Simulation summary

When Ga3AlP4 (R3m) (-2.4% strain applied along the [0001] axis) is calculated with PET-MAD-S 1.6 (machine-learned potential), the strain-induced change in total energy is 5.502 meV per atom and the uniaxial stress (+ tensile, − compressive) is -3.695 GPa. When chalcopyrite AgAlS2 (+2% strain applied along the [001] axis) is calculated with DFT-PBEsol, the strain-induced change in total energy is 0.962 meV per atom and the uniaxial stress (+ tensile, − compressive) is 0.765 GPa.